DFT results

[MACE-MPA-0 (machine-learned potential)] orthorhombic BaTiO3, sulfur at the oxygen position (next to 2 Ti), 1/24 substitution: substitution energy = 3.8 eV
[r2SCAN+SOC] CuBi, antimony at the bismuth position (11-fold site) in a sheet, 1/16 substitution (remark: doubtful: it includes the strain energy of another functional's geometry): substitution energy = 0.0 eV
[DFT-r2SCAN] Ga4GeSb2Te [I-42m], phosphorus at the antimony position, 1/10 substitution: substitution energy = -0.4 eV
[GAM] HfZr3N4 [P4/mmm], F substituting for N (next to 6 Zr), 1 in 16 (remark: doubtful: it includes the strain energy of another functional's geometry): substitution energy = -0.4 eV
[DFT-PBEsol] LaYGaAl [F-43m], germanium at the aluminum position, 1/16 substitution: substitution energy = -0.8 eV
[r2SCAN+rVV10] Ca3V2O8 [C2/m], Sn substituting for Ca (site 2 of 2), 1 in 12: substitution energy = 5.1 eV
[DFT-PBEsol] Co6AgCu [C2/m], iron at the cobalt position (next to 2 Ag, 8 Co and 2 Cu), 1/24 substitution: substitution energy = -0.1 eV
[r2SCAN-L] Sc3SbSe2 [C2/c], sulfur at the selenium position (site 1 of 2), 1/12 substitution: substitution energy = -0.6 eV
[DFT-HSE06] SrCuBi [P-6m2], Sn substituting for Bi, 1 in 8: substitution energy = 0.6 eV
[optB88-vdW] SrIn2SnO6 [R3], Ca substituting for Sr, 1 in 4 (remark: doubtful: it includes the strain energy of another functional's geometry): substitution energy = -0.2 eV
[DFT-PBEsol] Hg5Zn2Se2Te5 [Cm], Cd substituting for Hg (site 5 of 5), 1 in 15 (remark: doubtful): substitution energy = -0.5 eV
[DFT-HSE06] IrSn [P-3m1], lutetium at the tin position, 1/18 substitution: substitution energy = -0.8 eV
[DFT-r2SCAN] TaAlB [C2/c], carbon at the boron position, 1/10 substitution: substitution energy = 1.8 eV
[DFT-PBEsol] NaMgLaWO6 [C2/m], strontium at the sodium position, 1/4 substitution: substitution energy = -1.3 eV
[r2SCAN+rVV10] monoclinic ZnAs2, nickel at the zinc position (site 1 of 2), 1/8 substitution: substitution energy = 0.8 eV
[r2SCAN+D3(BJ)] Rb3MgH5 [I4/mcm], Au substituting for Mg, 1 in 4: substitution energy = 1.3 eV
[DFT (LDA)] hexagonal CrSi2, cobalt at the silicon position, 1/18 substitution (remark: doubtful: it includes the strain energy of another functional's geometry): substitution energy = 1.2 eV
[DFT-HSE06] hexagonal GeSb4Te7, cadmium at the antimony position (site 1 of 2), 1/16 substitution (remark: doubtful: it includes the strain energy of another functional's geometry): substitution energy = -0.3 eV
[DFT-HSE06] L21 ZrAu2In, copper at the gold position, 1/16 substitution: substitution energy = 0.5 eV
[HSE06+D3(BJ)] Ta2PdSe6 [C2/m], niobium at the tantalum position, 1/6 substitution (remark: doubtful: it includes the strain energy of another functional's geometry): substitution energy = -0.1 eV
[SevenNet-l3i5 (machine-learned potential)] MgLa2Sn9 [P4/mmm], lead at the tin position (site 3 of 4), 1/18 substitution: substitution energy = 0.2 eV
[PET-MAD-S 1.6 (machine-learned potential)] Y2RhSi3 [P63/mmc], hafnium at the yttrium position (next to 12 Si), 1/8 substitution: substitution energy = 1.1 eV
[DFT-HSE06] wurtzite BeO, germanium at the beryllium position, 1/36 substitution: substitution energy = 8.5 eV
[DFT-PBEsol] CsTlBr2 [R-3m], tellurium at the bromine position, 1/14 substitution: substitution energy = 2.8 eV
[rVV10] Hf2TaSnS8 [P3m1], antimony at the hafnium position (site 2 of 2), 1/8 substitution: substitution energy = 4.7 eV
[optB88-vdW] Cd2Hg3Zn2Te7 [P1], lithium at the mercury position (site 3 of 3), 1/6 substitution (remark: doubtful: it includes the strain energy of another functional's geometry): substitution energy = -1.2 eV
[DFT-HSE06] damiaoite (PtIn2), copper at the indium position, 1/16 substitution (remark: doubtful): substitution energy = 1.1 eV
[DFT-PBEsol] UH2O4 [Cmce], neptunium at the uranium position, 1/8 substitution: substitution energy = 1.5 eV
[DFT-HSE06] ordered CdSe0.2Te0.8 [I-4m2], bismuth at the tellurium position (site 2 of 2), 1/12 substitution (remark: doubtful: it includes the strain energy of another functional's geometry): substitution energy = 2.4 eV
[DFT-PBEsol] Ti2Al2Hf2C5 [R-3m], oxygen at the carbon position (5-fold site), 1/15 substitution: substitution energy = -4.2 eV
[SevenNet-l3i5 (machine-learned potential)] Au3Ag12Cu [P4/mmm], palladium at the gold position (site 1 of 2), 1/6 substitution: substitution energy = -0.1 eV
[DFT-HSE06] Ba3W2O9 [R-3m], calcium at the barium position (site 1 of 2), 1/12 substitution: substitution energy = 0.4 eV